DFT results

[RPBE//rev-vdW-DF2] the reaction SiF4* → SiF3* + F* on Ni/Si-terminated NiSi(010) (axes b < a < c): ETS − EIS, with the adsorbed reactant as initial state = 1.01 eV, transition-state energy relative to the gas-phase reactant = 1.10 eV
[rev-vdW-DF2] surface reaction BHN(C(CH3)(NCH3))(CH3)(ads) → Me-amd(ads) + BH(ads) on Ni(111), Me-amd: N,N'-dimethylacetamidinate (remark: this method missed its lab check): ETS − EIS, with the adsorbed reactant as initial state = 0.87 eV